α-cristobalite SiO2(101) with 4.9 Q3 silanols (single Si-OH) per nm², reaction O-Mo(NMe2)3* → O-MoH(NMe2)2* + MeN=CH2 (β-hydride elimination; following O-H* + Mo(NMe2)4 → O-Mo(NMe2)3* + HNMe2; the grafted Mo is bonded to one O of the surface), surface cell area 1.63 nm² by RPBE//r²SCAN+rVV10 (remark: not checked against measurements) → activation barrier 1.00 eV, reverse barrier (from the adsorbed products) 0.20 eV
hydroxylated monoclinic HfO2(001), with 7.6 bridging OH per nm², reaction O-H* + ZrCp(NMe2)3 → O-Zr(C5H5)(NMe2)2* + HNMe2 (first ligand exchange), 1.06 nm² cell by ωB97M-V//r²SCAN+rVV10 (remark: r2SCAN+rVV10 missed its lab check on barriers; a lower path may exist; crowded by its periodic images) → activation barrier (from the adsorbed state) 0.27 eV, transition-state energy (relative to the separated reactants) -1.28 eV, reverse barrier (from the adsorbed products) 0.59 eV
mono-H-terminated Si(111), one H per top-layer Si, etch step (*Si)3SiH + H2O(g) + H2O(g) → (*Si)2SiH(OH) + *SiH + H2O(g) (H2O breaking the Si-Si back bond, with a second H2O as the proton's relay), surface unit cell of 1.15 nm² by RPBE//r²SCAN+rVV10 (remark: r2SCAN+rVV10 missed its lab check on barriers) → activation barrier (from the adsorbed state) 2.65 eV, transition-state energy (relative to the separated reactants) 2.67 eV, reverse barrier (from the adsorbed products) 2.15 eV
otherwise H-covered diamond(001)-2×1, reaction CH3* → CH2* + H* (decomposition of an adsorbed fragment; the group's H moves to a surface C atom that is bonded to its site) at the two atoms of one dimer (C-CH3 and bare C), surface cell area 1.01 nm² by ωB97M-V//r²SCAN+rVV10 with a CCSD(T) cluster correction (remark: r2SCAN+rVV10 missed its lab check on barriers) → activation barrier 1.69 eV, reverse barrier 1.98 eV
pristine TiN(100), reaction [C4H7O]* + Ru(dmbd)(CO)3 → [C4H7O]Ru(dmbd)(CO)2* + CO (Ru(dmbd)(CO)3 = tricarbonyl(2,3-dimethylbutadiene)ruthenium) at a full inhibitor layer of butanal (bound by butanal → C4H7O* + ½ H2; 5.6 per nm²), less one molecule per cell,, 1.78 nm² surface unit cell by rev-vdW-DF2//r²SCAN+rVV10 (remark: not checked against measurements; from a constrained structure, not a true saddle; its electronic state is in doubt) → activation barrier (from the adsorbed state) 3.94 eV
adsorbate-free Ru(0001), etch step O2(g) → 2 O (each on 3 Ru) (O2 breaking its O-O bond), surface unit cell of 1.01 nm² by r²SCAN+rVV10 (remark: not checked against measurements; no saddle was found) → activation barrier (from the start of the path) 0.00 eV
hydrogenated amorphous silicon, with 10% H (modelled as H12Si108), reaction Si-H + H2O → Si-OH + H2 of one molecule with one Si-H bond, at one 1.5 Å bond picked for a low transition state, with the attacked Si bonded to H at 1.50, Si at 2.30, Si at 2.32 and Si at 2.32 Å, and the leaving H to 1 Si by PBE0-D3(BJ) on r²SCAN+rVV10 geometries (remark: barely checked against measurements; a learned potential made the glass; probably about 0.2 eV too low, to judge by coupled cluster on molecules) → activation barrier (from the molecule's lowest state beside the bond) 1.69 eV
pristine TiO2-terminated (001) facet of SrTiO3 in its tetragonal phase, etch step *Ti + *OH + HCl(g) → *Ti-Cl + H2O(g) (HCl turning OH into H2O, with its Cl going to Ti; once the site has reacted with 1 HCl), surface unit cell of 1.21 nm² by r²SCAN+rVV10 (remark: not checked against measurements; a barrierless path may exist; the barrier may be largely the molecule's release from another site) → activation barrier (from the adsorbed state) 0.41 eV, transition-state energy (relative to the separated reactants) -0.51 eV, reverse barrier (from the adsorbed products) 0.49 eV
OH-terminated amorphous Ta2O5 (4.7 OH nm⁻²), reaction OH* + BuPO3H2 → O2P(OH)Bu* + H2O (BuPO3H2 = butylphosphonic acid), 1.27 nm² surface unit cell by ωB97M-V//r²SCAN+rVV10 (remark: r2SCAN+rVV10 missed its lab check on barriers; a higher saddle may lie on the way; a lower path may exist; one patch of a glass that a learned potential made; the slab has a lower form) → activation barrier (from the adsorbed state) 0.10 eV, transition-state energy (relative to the separated reactants) -2.16 eV
RuAl(110) with 6.0 Cl per nm² on its terrace, etch step *AlCl + *Cl → AlCl2(g) (the Al is an adatom, and takes Cl from the terrace), 1.00 nm² cell by rev-vdW-DF2//r²SCAN+rVV10 (remark: not checked against measurements; its electronic state is in doubt; r2SCAN+rVV10's magnetism here may be an artefact) → activation barrier 0.22 eV, reverse barrier (from the adsorbed products) 0.12 eV
hydrogen-terminated Si(001)-2×1 surface, reaction H* + H* → H2(g) (recombinative desorption) at the two atoms of one dimer (Si-H and Sn-H), surface cell area 2.36 nm² by HSE06-D3(BJ)//r²SCAN+rVV10 with a ωB97M-V cluster correction (remark: r2SCAN+rVV10 missed its lab check on barriers; a higher saddle may lie on the way; the surface rearranged as it relaxed) → activation barrier 2.08 eV, reverse barrier (from the adsorbed products) 0.57 eV
otherwise H-covered 4H-SiC(0001) with bilayer steps, reaction CH3Cl(g) → CH3* + Cl* (dissociative adsorption; CH3 goes to the C atom and Cl to the Si atom) at an atom of a step's edge and a top atom bonded to it (bare C and bare Si), 2.62 nm² cell by r²SCAN+rVV10 (remark: this method missed its lab check on barriers) → activation barrier (from the adsorbed state) 0.78 eV, transition-state energy (relative to the separated reactants) -0.06 eV, reverse barrier 3.68 eV
otherwise H-covered Si(001)-2×1, reaction Ge2H6(g) → GeH3* + GeH3* (dissociative adsorption; GeH3 goes to the Si atom and GeH3 to the Sb atom) at the two atoms of one dimer (bare Si and bare Sb), 2.36 nm² cell by r²SCAN+rVV10 (remark: this method missed its lab check on barriers; a lower path may exist; other bonds change too; the surface rearranged as it relaxed) → activation barrier (from the start of the path) 0.54 eV, transition-state energy (relative to the separated reactants) 0.21 eV, reverse barrier 0.66 eV, overall barrier (largest rise from any state to a later one) 0.54 eV
amorphous Al2O3 with 7.2 OH per nm², reaction [C5H7O2]* + Mo(NtBu)2(NMe2)2 → NMe2* + [C5H7O2]Mo(NtBu)2(NMe2)* (Mo(NtBu)2(NMe2)2 = bis(tert-butylimido)bis(dimethylamido)molybdenum) at a full inhibitor layer of acetylacetone (enol) (bound by Hacac + OH* → C5H7O2* + H2O; 3.6 per nm²), less one molecule per cell,, 1.11 nm² cell by HSE06-D3(BJ)//r²SCAN+rVV10 (remark: not checked against measurements; a lower path may exist; crowded by its periodic images; one patch of a glass that a learned potential made; the slab has a lower form) → activation barrier (from the adsorbed state) 2.98 eV
otherwise adsorbate-free Si(001)-(2×1), reaction F* + H* → HF(g) (recombinative desorption) at neighbouring atoms of two dimers in one row (Ge-F and Ge-H), surface cell area 2.36 nm² by RPBE//r²SCAN+rVV10 (remark: r2SCAN+rVV10 missed its lab check on barriers; a state with two lone dangling bonds may have a lower, spin-polarized form) → activation barrier 1.29 eV, reverse barrier (from the adsorbed products) 0.55 eV
bare Mo(110), reaction TiCl3* → TiCl2* + Cl* (further dissociation; following TiCl4 → TiCl3* + Cl*; the grafted Ti is bonded to three Mo of the surface), 1.12 nm² cell by rev-vdW-DF2//r²SCAN+rVV10 (remark: not checked against measurements) → activation barrier 0.03 eV, reverse barrier 0.07 eV
amorphous Si3N4 with surface densities of 4.3 NH2 and 4.3 NH per nm², reaction C4H11N* → C4H8 + H2N* + H* at a full inhibitor layer of butylamine (bound by BuNH2 → C4H11N*; 1.7 per nm²), 1.16 nm² surface unit cell by rev-vdW-DF2//r²SCAN+rVV10 (remark: r2SCAN+rVV10 missed its lab check on layers' densities and losses; its edge-sharing tetrahedra may be unusually reactive; one patch of a glass that a learned potential made; other bonds change too; the initial surface has a lower form; the slab has a lower form) → activation barrier 1.22 eV, reaction energy (to the adsorbed products) -0.50 eV, reaction energy (to the separated products) -0.06 eV
AlN(0001), with NH2 on three in four of the top Al atoms and NH3 on the rest, carrying the product of N-H* + Mo(NtBu)2(NMe2)2 → N-Mo(NtBu)2(NMe2)* + HNMe2, reaction Mo(NtBu)2(NMe2)* + H2 → MoH(NtBu)(NHtBu)(NMe2)*, 1.00 nm² surface unit cell by optB88-vdW//r²SCAN+rVV10 (remark: not checked against measurements; the polar slab has an unscreened field; the precursor's own reaction is doubtful) → activation barrier (from the adsorbed state) 1.90 eV, transition-state energy (relative to the separated reactants) 1.77 eV, reaction energy (from the separated reactants to the adsorbed products) 0.71 eV
W(110) with 3.5 O per nm² on its terrace, etch step *WO + *O → WO2(g) (the W is an adatom, and takes O from the terrace), 1.13 nm² cell by RPBE//r²SCAN+rVV10 (remark: not checked against measurements) → activation barrier 0.63 eV, reverse barrier (from an intermediate) 0.21 eV, overall barrier (largest rise from any state to a later one, desorption included) 4.64 eV
AlF3 in the amorphous phase, ligand transfer F* + Si(CH3)4 → CH3* + SiF(CH3)3, which hands CH3 to a top Al atom (originally bonded to 5 F), surface unit cell of 1.39 nm² by r²SCAN+rVV10 (remark: this method missed its lab check on barriers; a lower path may exist; one site of one small amorphous model) → activation barrier (from the adsorbed state) 1.95 eV, transition-state energy (relative to the separated reactants) 1.25 eV, reverse barrier (from the adsorbed products) 1.34 eV
adsorbate-free Cu(111), reaction SiMe3(NMe2) → SiMe3* + NMe2* (dissociative adsorption), surface cell area 0.88 nm² by rev-vdW-DF2//r²SCAN+rVV10 (remark: r2SCAN+rVV10 missed its lab check on barriers) → activation barrier (from the adsorbed state) 1.83 eV, transition-state energy (relative to the separated reactants) 1.17 eV, reverse barrier 1.20 eV, overall barrier (largest rise from any state to a later one) 1.83 eV
H-covered GaN(0001)-2×2 with N adatoms, reaction H* + H* → H2(g) (recombinative desorption) at an adatom and the nearest rest atom (N-H and Ga-H), 1.05 nm² cell by r²SCAN+rVV10 (remark: this method missed its lab check on barriers) → activation barrier 3.11 eV, reverse barrier (from the adsorbed products) 0.24 eV
clean InP(110) surface, reaction SiH4(g) → SiH3* + H* (dissociative adsorption; SiH3 goes to the P atom and H to the In atom) at two bonded surface atoms (bare In and bare P), 1.47 nm² surface cell by r²SCAN+rVV10 (remark: this method missed its lab check on barriers) → activation barrier (from the adsorbed state) 1.21 eV, transition-state energy (relative to the separated reactants) 0.85 eV, reverse barrier 1.59 eV, overall barrier (largest rise from any state to a later one) 1.21 eV
amorphous Si2N2O with 1.7 NH2, 3.4 OH and 3.4 NH per nm², reaction N-H* + SiH3Me → N-SiH2Me* + H2 (SiH3Me = methylsilane), 1.18 nm² cell by HSE06-D3(BJ)//r²SCAN+rVV10 (remark: r2SCAN+rVV10 missed its lab check on barriers; its edge-sharing tetrahedra may be unusually reactive; one patch of a glass that a learned potential made; the slab has a lower form) → activation barrier (from the adsorbed state) 1.55 eV, transition-state energy (relative to the separated reactants) 1.07 eV